DFT results

r2SCAN meta-GGA predicts that monoclinic BIn$_2$N$_6$Sc$_3$ (space group Pm) has a volume of 12 Å³ per atom.
DFT (PBEsol) gives tetragonal HfNV$_2$ (space group P4/nmm) a volume of 13 Å³ per atom.
r2SCAN meta-GGA gives rhombohedral CdGe$_4$Mg$_2$O$_7$ (space group R3m) a volume of 16 Å³ per atom.
r2SCAN meta-GGA predicts that BaSeI (space group Immm) has a volume of 42 Å³ per atom.